{"formula": "Tl7Fe2O2Cl8", "sg": "I4/mmm", "xc": "GGA-PBEsol", "ΔH_f [eV per atom]": -1.0}
{"formula": "AgBiHf₂O₆ (silver bismuth hafnium oxide)", "sg": "Pmn2₁", "xc": "r²SCAN", "density [g/cm^3]": 9.77, "E_coh [eV per atom]": 6.04}
{"formula": "LuCoRuSn intermetallic", "sg": "F4̄3m", "case": "no spin", "xc": "r²SCAN", "density [g/cm^3]": 11.53, "E_coh [eV per atom]": 4.97, "Fermi-level density of states [per eV per atom]": 0.13}
{"formula": "Li2AgF6", "sg": "C2/m", "xc": "HSE", "cell volume per atom [Å^3/atom]": 11}
{"formula": "BaCuS₂ (barium copper sulfide)", "sg": "P2₁/c", "xc": "r²SCAN", "ΔH_f [eV per atom]": -1.3}
{"formula": "WNi4", "sg": "I4/m", "xc": "r²SCAN", "bulk modulus [GPa]": 263}
{"formula": "CuVO(PO4)", "sg": "Cc", "xc": "r2SCAN+rVV10", "density [g/cm^3]": 4.28, "E_coh [eV per atom]": 5.53}
{"formula": "MnLiSbO₄", "sg": "P4/nmm", "xc": "r2SCAN+U", "cell volume per atom [Å^3/atom]": 12}
{"formula": "Si₂NH₇", "sg": "P2₁", "xc": "r2SCAN+D4", "cell volume per atom [Å^3/atom]": 11}
{"formula": "Sc₂V₂O₇ (scandium vanadium oxide)", "sg": "Fd3̄m", "xc": "r2SCAN+U", "maximum on-site magnetic moment [μB]": 0.82, "net magnetization [T]": 0.20}
{"formula": "TiSi₂O₆", "sg": "P4₃2₁2", "xc": "r2SCANh", "ΔH_f [eV per atom]": -3.1}
{"formula": "RbBa₂Ta₃O₁₀ (rubidium barium tantalum oxide)", "sg": "P4/mmm", "xc": "HSE", "calculated smallest valence-to-conduction band separation at the same k-point [eV]": 3.84}
{"formula": "KInBi₂ intermetallic", "sg": "I4/mmm", "xc": "DFT-LDA", "density [g/cm^3]": 7.68, "Fermi-level density of states [per eV per atom]": 0.273}
{"formula": "rutile CrO₂", "xc": "r2SCAN+U", "calculated electronic band gap [eV]": 0.0}
{"formula": "Li₄Eu₃Sb₄ (lithium europium antimonide)", "sg": "Immm", "xc": "r²SCAN", "maximum on-site magnetic moment [μB]": 6.87, "net magnetization [T]": 0.89, "absolute value of the spin polarization at E_F [%]": 82, "energy change from FM to the most stable non-FM ordering [meV per magnetic atom]": 5}
{"formula": "RbCrTi₃O₈ (rubidium chromium titanium oxide)", "sg": "Cm", "xc": "r2SCAN+rVV10", "density [g/cm^3]": 4.50, "signed distance to the hull of all other phases (positive above) [meV/atom]": 1, "E_coh [eV per atom]": 6.33}